DFT results

formula  space group  functional  energy relative to the composition-weighted average of ZrS2I2 and ZrO2I2 in their P-1 forms [meV/atom]
Zr2SO3I4  P1, no. 1  r2SCAN+D3(BJ)  -33.94